Q: What does ωB97X-D3(BJ) give for gaseous B(SMe)3⁻ (doublet, anion of: tris(methanethiolato)borane) (remark: the ion is at best metastable)?
A: The shortest B-S distance (center to ligand) is 1.858 Å, the longest B-S distance (center to ligand) is 1.872 Å, the smallest S-B-S angle is 115 degrees and the largest S-B-S angle is 118 degrees.